{"compound": "SrPd2In5", "space_group": "Immm", "method": "r2SCAN", "EPC constant λ": 0.31, "proportion of the total e-ph coupling strength λ carried by the three lowest-lying branches [%]": 24, "Tc [K]": 0.00, "superconducting critical temperature Tc (anisotropic calculation) [K]": 0.00, "electronic heat capacity coefficient renormalised by electron-phonon coupling [mJ/(K² mol of formula units)]": 7.0, "total DOS at the Fermi level (both spins) [per eV per atom]": 0.28}